crystal; symmetry; method; result
LiNbPtHg; F-43m; rSCAN; heat of formation -0.29 eV atom⁻¹
chalcopyrite MgGeSb2; -; r²SCAN+rVV10; atomic volume 31.0 A^3/atom